First-principles data

formula & symmetry & case & theory & remark & result & experiment \\
\hline
barium rhodium fluoride (BaRh2F12) & P-1 & O atom occupying a F lattice site (site 2 of 6), 1 out of 24 & r2SCAN+D3(BJ) & - & total spin magnetic moment of the cell 9 μ_B; largest atomic spin magnetic moment 1.094 μ_B & - \\
Ca-Pd-Bi compound Ca2Pd9Bi & P4/mmm & Zn atom occupying a Pd lattice site (site 1 of 4), 1 out of 18 & r²SCAN & - & energy of substitution -0.1 eV & - \\
Mg-Zr-Zn compound MgZr5Zn4 & P4/mmm & (1 0 1) facet, 13.0-Å-thick slab & LDA & - & average DOS within approximately ±0.2 eV of the Fermi level 0.861 states/eV per atom & - \\
Ce2SeF4 & R-3m & Cl atom occupying a F lattice site (6-fold site), with 25% chlorine & r²SCAN & - & total spin magnetic moment of the cell 2 μ_B; largest atomic spin magnetic moment 0.962 μ_B & - \\
LiAgMn2TiSe6 & P312 & - & r2SCAN+rVV10 & - & average DOS within approximately ±0.4 eV of the Fermi level 0.341 states/eV per atom; spin polarisation near the Fermi level 89.46 %; largest atomic spin magnetic moment 4.161 μ_B & - \\
Zn2GeSi2O8 & C2/m & Sb substituting for Si, 10% Sb & r²SCAN & - & lattice parameter along the a axis 12.24 Å; unit cell dimension b 2.840 Å; unit cell dimension c 9.379 Å; mean dopant-site bond length (CN = 6) 2.112 Å; atomic volume change ΔΩ/Ω0 1.877 % & - \\
FrSeO2F (0 1 0) surface & P21/m & 13.2-Å-thick slab & BEEF-vdW & - & theoretical Eg^dir 3.777 eV & - \\
HfVSe3Te & Cm & sheet, 1 layer & HSE06+D3(BJ) & doubtful & workfunction 5.8 eV & - \\
Ba-Sr-Cu compound BaSr2Cu & R3m & Sc atom occupying a Sr lattice site (site 1 of 2), 1 out of 14 & HSEsol & - & average DOS within approximately ±0.4 eV of the Fermi level 0.902 states/eV per atom & - \\
lead tin sulfide (Pb4SnS5) & I4/m & - & PET-OMat-S (machine-learned potential) & - & mean atomic volume 27 Å³/atom & - \\
linzhiite (FeSi2) & - & (1 1 0) facet, 5.7-Å-thick slab & LDA & - & average DOS within approximately ±0.2 eV of the Fermi level 0.833 states/eV per atom & - \\
barium zinc silicide (BaZnSi) & P63/mmc & (11-20) facet, 8.6-Å-thick slab & r2SCAN+D3(BJ)-ATM & - & E_surf 0.9 J/m^2 & - \\
Pd-Cu-Sn compound PdCu2Sn2 & P-6m2 & - & PET-OMat-S (machine-learned potential) & - & E_form -0.1 eV atom⁻¹ & - \\
lithium calcium silver phosphide (Li2CaAg2P2) & R-3m & (10-11) facet, 7.3-Å-thick slab & MS-B86bl & - & electron affinity 2.8 eV & - \\
cesium sodium manganese hydride (Cs2NaMnH6) & P-3m1 & (11-20) facet, 9.3-Å-thick slab & r²SCAN & - & electron affinity 1.4 eV & - \\
Ni-Cu compound NiCu3 & I4/mmm & Li atom occupying a Ni lattice site, 1 out of 8 & r²SCAN & - & lattice parameter along the a axis 3.567 Å; unit cell dimension c 7.023 Å; mean dopant-site bond length (CN = 12) 2.526 Å; atomic volume change ΔΩ/Ω0 0.362 % & - \\
Cd5ZnSTe5 & Pmm2 & neutral vacant Cd site (site 2 of 5), 24-site supercell & HSE06 & - & theoretical largest energy gap near the Fermi level 1.241 eV; theoretical occupied-unoccupied gap 0.000 eV & - \\
Hf-Ta compound Hf2Ta3 & C2/m & - & r²SCAN & - & average DOS within approximately ±0.2 eV of the Fermi level 1.110 states/eV per atom & - \\
stishovite (SiO2) & P42/mnm & - & PBEsol & - & average high-frequency dielectric constant 3.466; mean long-wavelength refractive index 1.862; ne − no 0.048 & refractive index = 1.812 (crystalline, 6-coordinated Si, at 589 nm, mean over crystal directions if anisotropic), size of the birefringence = 0.027 (stishovite, at 589 nm); SiO2 (α-quartz, P3121): electronic permittivity = 2.4 \\
K2UO4 & I4/mmm & - & r²SCAN & - & theoretical Eg^dir 2.298 eV & - \\
Ta-Nb compound Ta2Nb9 & C2/m & neutral vacant Nb site (site 4 of 5), 33-atom supercell, Nb-rich conditions & PBEsol & - & E_form 3.0 eV & - \\
Zn-Al compound ZnAl & P4/mmm & - & rev-vdW-DF2 & - & average DOS within approximately ±0.2 eV of the Fermi level 0.306 states/eV per atom; avg. Fermi velocity vF 15.83 10⁵ m/s & - \\
manganese iodide (MnI4) & P-1 & Fe atom occupying a Mn lattice site, 1 out of 6 & BEEF-vdW & doubtful: it relaxed to a cell whose proportions differ from the given one's by over 8% & total spin magnetic moment of the cell 19.01 μ_B; largest atomic spin magnetic moment 3.410 μ_B & - \\
Cu5AsSe6 & C2/m & neutral vacant Se site (site 1 of 2), 36-site supercell & PBEsol & - & average DOS within approximately ±0.4 eV of the Fermi level 0.433 states/eV per atom & - \\